First-principles data

Compound, Symmetry, System, Theory, Remark, Calculated band-gap energy [eV]
KLiCrO₄ (potassium lithium chromium oxide), "I4̄, No. 82", -, vdW-DF-C09, -, 3.25
Ba₂Au₃ intermetallic, "R3̄m, No. 166", -, LAK, -, 0.00
Ba₄SbTe₂I, "I4/mmm, No. 139", -, DD-PBE0, -, 1.32
CoPtNi₅ intermetallic, "R3m, No. 160", -, PBEsol+DMFT, -, 0.00
Y₃PSb₂, "P3̄m1, No. 164", -0.75% biaxial strain in the (0001) plane, HSE06, -, 0.00
YTiZrIr2, I-4m2, -, HSE06, -, 0.00
H₃GaNF₃, "Aem2, No. 39", -, HSE06@PBE, -, 7.54
CsScS2, R-3m, -, HSE06, -, 2.64
Ti₇W₅ intermetallic, "Cmmm, No. 65", -, r2SCAN, -, 0.00
In₂O (indium oxide), "P3̄m1, No. 164", -, SCAN+rVV10, -, 0.00
C₁₂H₁₂N₂Te₂, "P1̄, No. 2", +3% uniaxial strain along [001], r2SCAN+D3(BJ), -, 1.55
Mn₂Ir₄TlAl intermetallic, "P4/mmm, No. 123", -, r2SCAN, not the ground state, 0.00
Cd₃STe₂, "Imm2, No. 44", -, N12-SX, -, 1.42
ZrAuIn, P-42m, -, SCAN, -, 0.00
Ti₂Cr₂C₃ (titanium chromium carbide), "R3̄m, No. 166", on the lattice of Ti2Mo2C3, HSE06, -, 0.00
C4H12F4O2Se2Sn2, P-1, at 2 GPa, PBEsol+D3(BJ), -, 3.55